compound & symmetry & case & theory & average volume per atom [A^3/atom] \\
\hline
AgTiSnS₄ (silver titanium tin sulfide) & #74 & +2% [001] uniaxial strain & PET-OMAD-S (machine-learned potential) & 20.7 \\